{"formula": "Al4PAs2Sb", "sg": "No. 82", "xc": "DFT-PBEsol", "elastic tensor component C13 [GPa]": 52.91, "elastic tensor component C33 [GPa]": 103.1, "elastic tensor component C44 [GPa]": 48.40, "isotropic Poisson ratio (VRH)": 0.273, "H_V (empirical estimate) [GPa]": 5.658, "v_L (polycrystal) [km s⁻¹]": 5.775}
{"formula": "VNO5", "sg": "No. 129", "xc": "rVV10", "elastic tensor component C13 [GPa]": 31.27, "elastic tensor component C33 [GPa]": 65.32, "elastic tensor component C44 [GPa]": 16.45, "isotropic Poisson ratio (VRH)": 0.300}
{"formula": "AgSrBa2", "sg": "No. 99", "xc": "DFT-PBEsol", "elastic tensor component C13 [GPa]": 8.46, "elastic tensor component C33 [GPa]": 27.57, "elastic tensor component C44 [GPa]": 9.51, "Drude plasma energy ħω_p averaged over directions [eV]": 2.575, "bare in-plane plasma frequency ω_p,ab [eV]": 2.573, "c-axis Drude plasma frequency [eV]": 2.578}
{"formula": "NaAlS2", "sg": "R-3m", "xc": "DFT-PBEsol", "elastic tensor component C13 [GPa]": 27.36, "elastic tensor component C33 [GPa]": 105.5, "elastic tensor component C44 [GPa]": 33.44, "isotropic Poisson ratio (VRH)": 0.230, "v_L (polycrystal) [km s⁻¹]": 6.677, "speed of sound (shear waves, polycrystal) [km s⁻¹]": 3.952}
{"formula": "GaZnSc2", "sg": "No. 123", "xc": "DFT-PBEsol", "elastic tensor component C13 [GPa]": 71.61, "elastic tensor component C33 [GPa]": 113.5, "elastic tensor component C44 [GPa]": 81.77, "Drude plasma energy ħω_p averaged over directions [eV]": 3.730, "bare in-plane plasma frequency ω_p,ab [eV]": 3.713, "c-axis Drude plasma frequency [eV]": 3.763}
{"formula": "ZnH2CdO2Cl2", "sg": "P3m1", "xc": "DFT-PBEsol", "elastic tensor component C13 [GPa]": 21.14, "elastic tensor component C33 [GPa]": 43.83, "elastic tensor component C44 [GPa]": 4.54, "isotropic Poisson ratio (VRH)": 0.375, "v_L (polycrystal) [km s⁻¹]": 3.629, "speed of sound (shear waves, polycrystal) [km s⁻¹]": 1.623}
{"formula": "SnZnNa2S4", "sg": "No. 121", "xc": "DFT-PBEsol", "elastic tensor component C13 [GPa]": 29.48, "elastic tensor component C33 [GPa]": 68.67, "elastic tensor component C44 [GPa]": 2.81, "isotropic Poisson ratio (VRH)": 0.408}
{"formula": "MgHgC4N4S4", "sg": "I-4", "xc": "DFT-PBEsol", "elastic tensor component C13 [GPa]": 3.37, "elastic tensor component C33 [GPa]": 2.75, "elastic tensor component C44 [GPa]": 3.75, "isotropic Poisson ratio (VRH)": 0.234, "v_L (polycrystal) [km s⁻¹]": 1.839, "speed of sound (shear waves, polycrystal) [km s⁻¹]": 1.084}